Calculated properties

With HSE06, we obtain for F-doped amorphous In-Ga-O (one F_O, In:Ga = 1:1) (O site with Ga–O = 1.83 Å and In–O = 2.11, 2.16 Å before defect formation) (remark: a learned potential made the glass; not checked against measurements; one site in one model) a Fermi level, counted upwards from the conduction band minimum, at which the ion takes two electrons and parts into a neutral O vacancy and a distant ion (charge +1) of 0.64 eV.